Calculated properties

CsLiGeF6 [P312, No. 149] was studied in WC, where its electron effective mass m* equals 0.72 mₑ.
ZnAl2SnP4 [I-42m, No. 121] (on the lattice of ZnAl2SnAs4) was studied in r2SCAN meta-GGA, where its nearest-neighbor distance averaged over all atoms equals 2.483 angstrom and its average distance from the P site to its 4 nearest neighbors equals 2.500 angstrom.
Within HSE12s, La4CuIn3 [Pmm2, No. 25] is found to have an atomic volume of 31.6 Å3/atom.
SrCdOTe [P63mc, No. 186] was studied in DFT (PBEsol), where its C13 equals 31.26 GPa, its C33 equals 61.90 GPa, its C44 equals 21.13 GPa, its Hill-averaged Poisson ratio equals 0.308, its polycrystalline longitudinal elastic wave velocity vl equals 3.636 km s⁻¹ and its polycrystalline transverse sound velocity equals 1.914 km s⁻¹.
Within HSEsol, SrPd2In [P63/mmc, No. 194] is found to have a density of states within about 0.2 eV of the Fermi energy of 0.367 states/eV per atom.
Within DFT (PBEsol), Zn7S4Se3 [R3m, No. 160] is found to have a C13 of 42.48 GPa, a C33 of 135.7 GPa, a C44 of 26.63 GPa, a Hill-averaged Poisson ratio of 0.309, a polycrystalline longitudinal elastic wave velocity vl of 4.899 km s⁻¹ and a polycrystalline transverse sound velocity of 2.576 km s⁻¹.
IrN2 [P21/c, No. 14] (+2.4% biaxial strain in the (010) plane, other dimensions held) was studied in HISS, where its theoretical VBM–CBM gap equals 1.34 eV.
Within MS1, Sc2NbAlC [P4/mmm, No. 123] (on the lattice of Sc2ZrAlC) is found to have a density of states within about 0.2 eV of the Fermi energy of 0.567 states/eV per atom.